trigonal SnSi₄C₃Ge₂ (space group P3m1), pressurized to 5 GPa by RPBE -> D(E) averaged from about 0.2 eV below to about 0.2 eV above E_F 0.149 states/eV per atom
hexagonal SnAuLa (space group P6₃mc) by DFT (PBEsol) (remark: doubtful) -> D(E) averaged from about 0.2 eV below to about 0.2 eV above E_F 0.168 states/eV per atom
monoclinic SnTiTe₄ (space group P2/m), in the unit cell of ZrSnTe₄ by rev-vdW-DF2 -> D(E) averaged from about 0.2 eV below to about 0.2 eV above E_F 0.551 states/eV per atom
WC-type MoN (space group P6̄m2) by DFT (LDA) -> D(E) averaged from about 0.2 eV below to about 0.2 eV above E_F 0.517 states/eV per atom, mean Fermi speed 6.524 10⁵ m/s
rhombohedral WZrSiN (space group R3m), pressurized to 20 GPa by r2SCAN+SOC -> D(E) averaged from about 0.2 eV below to about 0.2 eV above E_F 0.523 states/eV per atom, mean Fermi speed 4.037 10⁵ m/s
tetragonal RuTiBa₂O₆ (space group P4/mmm), (001) biaxial strain, ε = -2% by DFT (PBEsol) -> D(E) averaged from about 0.2 eV below to about 0.2 eV above E_F 0.354 states/eV per atom, largest local magnetic moment (spin contribution) 0.002 μB, direction-averaged in-plane stress σ_ip (positive for tension) -8.225 GPa
monoclinic TaBiSe₄ (space group Cm), (100) biaxial strain, ε = -1% by optB88-vdW -> D(E) averaged from about 0.2 eV below to about 0.2 eV above E_F 0.329 states/eV per atom, energy difference ΔE with respect to the unstrained lattice 1.714 meV atom⁻¹, direction-averaged in-plane stress σ_ip (positive for tension) -1.041 GPa
TiTaNbC3 (space group P3m1) by DFT (LDA) -> D(E) averaged from about 0.2 eV below to about 0.2 eV above E_F 0.309 states/eV per atom
trigonal Cu₂NiCo₂ (space group P3m1), [0001] axis strained uniaxially by +0.75% by DFT (PBEsol) (remark: doubtful) -> D(E) averaged from about 0.2 eV below to about 0.2 eV above E_F 0.845 states/eV per atom, spin polarisation near the Fermi level -60.72 %, energy difference ΔE with respect to the unstrained lattice 0.602 meV atom⁻¹
rocksalt HfN by AM05 -> D(E) averaged from about 0.2 eV below to about 0.2 eV above E_F 0.297 states/eV per atom
cubic AuLi₃ (space group Fm3̄m) by DFT (r2SCAN) -> D(E) averaged from about 0.2 eV below to about 0.2 eV above E_F 0.301 states/eV per atom, mean Fermi speed 7.808 10⁵ m/s, Hill-averaged shear modulus G_H 10.40 GPa, VRH-averaged elastic modulus E 28.50 GPa, elastic constant C11 39.13 GPa, elastic constant C12 35.52 GPa
hexagonal YSi₂ by DFT (LDA) -> D(E) averaged from about 0.2 eV below to about 0.2 eV above E_F 0.578 states/eV per atom, mean Fermi speed 6.985 10⁵ m/s
orthorhombic HfTi (space group Pmm2), [100] axis strained uniaxially by +2% by DFT (PBEsol) -> D(E) averaged from about 0.2 eV below to about 0.2 eV above E_F 0.939 states/eV per atom, energy difference ΔE with respect to the unstrained lattice 4.712 meV atom⁻¹, uniaxial normal stress (compression negative) 4.072 GPa
NbTaS₄, atomically thin sheet by revPBE -> D(E) averaged from about 0.2 eV below to about 0.2 eV above E_F 0.752 states/eV per atom
hexagonal Sn₂CuAg (space group P6̄m2) by DFT (PBEsol) -> D(E) averaged from about 0.2 eV below to about 0.2 eV above E_F 0.354 states/eV per atom
tetragonal NbVO₄ (space group P4̄m2) by DFT (PBEsol) (remark: doubtful) -> D(E) averaged from about 0.2 eV below to about 0.2 eV above E_F 0.314 states/eV per atom, spin polarisation near the Fermi level 85.42 %
tetragonal FeCoSe₂ (space group P4̄m2) by r2SCAN+rVV10 (remark: doubtful) -> D(E) averaged from about 0.2 eV below to about 0.2 eV above E_F 0.428 states/eV per atom
orthorhombic WTi₂ (space group Cmmm), in the unit cell of Hf₂W by DFT (PBEsol) -> D(E) averaged from about 0.2 eV below to about 0.2 eV above E_F 1.982 states/eV per atom
orthorhombic InSbS₄ (space group Cmmm), pressurized to 4 GPa by PBE+D3(BJ) (remark: doubtful) -> D(E) averaged from about 0.2 eV below to about 0.2 eV above E_F 0.201 states/eV per atom
trigonal PtTe₂ (space group P3̄m1) by DFT (r2SCAN) -> D(E) averaged from about 0.2 eV below to about 0.2 eV above E_F 0.401 states/eV per atom
monoclinic Ge₂SiC (space group Cm), +4.5% strain along [001], no Poisson relaxation by GFN1-xTB (tight binding) -> D(E) averaged from about 0.2 eV below to about 0.2 eV above E_F 0.073 states/eV per atom, energy difference ΔE with respect to the unstrained lattice 19.76 meV atom⁻¹, uniaxial normal stress (compression negative) 7.653 GPa
CdCrSe2 (space group R3m), +2% uniaxial strain along [11-20], other dimensions held by DFT (PBEsol) -> D(E) averaged from about 0.2 eV below to about 0.2 eV above E_F 0.547 states/eV per atom, mean Fermi speed 2.871 10⁵ m/s, spin polarisation near the Fermi level 100 %, largest local magnetic moment (spin contribution) 3.595 μB, energy difference ΔE with respect to the unstrained lattice 2.209 meV atom⁻¹, uniaxial normal stress (compression negative) 1.404 GPa
orthorhombic Pt₂SiGe (space group Pmc2₁), (001) biaxial strain, ε = +1% by DFT (PBE) -> D(E) averaged from about 0.2 eV below to about 0.2 eV above E_F 0.254 states/eV per atom, energy difference ΔE with respect to the unstrained lattice 2.106 meV atom⁻¹, direction-averaged in-plane stress σ_ip (positive for tension) 2.228 GPa
hexagonal WPI (space group P6̄m2), pressurized to 8 GPa by rSCAN -> D(E) averaged from about 0.2 eV below to about 0.2 eV above E_F 0.431 states/eV per atom